First-principles data

crystal  space group  system  theory  remark  result
hexagonal Hf3Zr3RuBi2  P-62m, no. 189  -  MGGAC  -  calculated energy band gap 0.00 eV
orthorhombic Ir3Co4  Immm, no. 71  -  GGA-PBEsol  doubtful  net magnetization 0.57 μB/atom
Rh2Pt3Cu2  R3m  -  PET-OMat-S (machine-learned potential)  -  bulk modulus B0 206 GPa
orthorhombic ZrCoNi  Cmcm, no. 63  using the TaCoNi cell parameters  HISS  -  density of states within about 0.2 eV of the Fermi energy 0.447 states/eV per atom
tetragonal GdSH  P4/nmm, no. 129  -  HSE  -  maximum local spin moment 6.864 μ_B
orthorhombic Cs2AgAuS2  Pmma, no. 51  -  GGA-PBEsol  -  energy relative to the P-6m2 ordering with 0% unlike pairs 4.320 meV per atom
orthorhombic RbNaMnF5  Pmmm, no. 47  -  GGA-PBEsol  -  density of states within about 0.2 eV of the Fermi energy 0.314 states/eV per atom; spin polarization P close to the Fermi level 100 %; maximum local spin moment 3.645 μ_B
rhombohedral Co3Zn  R-3m, no. 166  -  PET-OMat-S (machine-learned potential)  -  mean atomic volume 11.5 Å³/atom
orthorhombic TbPdC2  Amm2, no. 38  -  SevenNet-0 (machine-learned potential)  -  bulk modulus B0 129 GPa
trigonal Ni2CuIn2  P-3m1, no. 164  -1.5% (0001) biaxial strain  MACE-MPA-0 (machine-learned potential)  -  mean atomic volume 16.1 Å³/atom
trigonal CdTiWO6  P-31c, no. 163  -  GGA-PBEsol  -  lowest q = 0 optical phonon frequency ν_opt (minus sign if imaginary) -82.41 cm^-1
Ba2InTe4  P21/m  +2% biaxial strain in the (001) plane  GGA-PBEsol  -  mean atomic volume 37.4 Å³/atom
1T-NbSe2  -  shear strain of +1.5% between the [0001] and [11-20] directions  GFN1-xTB (tight binding)  -  density of states within about 0.2 eV of the Fermi energy 1.211 states/eV per atom; Fermi-surface average of vF 2.051 10⁵ m/s; ΔE vs. the undeformed cell 0.518 meV per atom; shear component of the stress tensor 0.622 GPa
trigonal Cr2TaWN4  P3m1, no. 156  -  PBEsol+DMFT  -  max. long-lived d moment (PM state) 0.602 μ_B; largest instantaneous d-shell moment m_inst 2.033 μ_B; QP mass enhancement 1.341
tetragonal Hf2MoPb  P4/mmm, no. 123  -  MACE-MPA-0 (machine-learned potential)  -  lowest q = 0 optical phonon frequency ν_opt (minus sign if imaginary) 60.91 cm^-1
orthorhombic BeZn3SeTe3  Amm2, no. 38  -  HSE12s  -  calculated smallest direct gap 2.278 eV